At the r2SCAN+D3(BJ) level, a two-dimensional (2D) nanosheet of PuI₃ (Cmcm, #63) (2 layers) shows a magnetic moment of 1.25 Bohr magnetons per atom.

According to DFT-PBEsol, Fe₂CoNi (Pmmm, #47) has a magnetic moment of 1.78 Bohr magnetons per atom.

At the DFT-HSE06 level, Sr2PbO4-type Mn₂GeO₄(010) surface (4.6 Å film) (remark: not the ground state) shows a magnetic moment of 1.43 Bohr magnetons per atom.

At the DFT-PBEsol level, Rh₂CoAl(112̄0) surface (P3m1, #156) (5.4 Å film) shows a magnetic moment of 0.38 Bohr magnetons per atom.